r²SCAN run on Cs6VF12 (R-3) finished: enthalpy of formation = -2.8 eV/atom
r²SCAN run on TaV5C4 (No. 12) finished: enthalpy of formation = -0.5 eV/atom